{"compound": "HfO₄Sn", "space_group": "I4₁/a", "method": "GGA-PBE", "volume [Å3/atom]": 11.7}
{"compound": "Mo₃W", "space_group": "C2/m", "method": "EAM (force field)", "volume [Å3/atom]": 15.8}
{"compound": "BaFGaO₂", "space_group": "P4/mmm", "method": "GGA-PBEsol", "volume [Å3/atom]": 13.1}
{"compound": "AsIn₄P₂Sb", "space_group": "P-42m", "method": "r²SCAN", "volume [Å3/atom]": 28.6}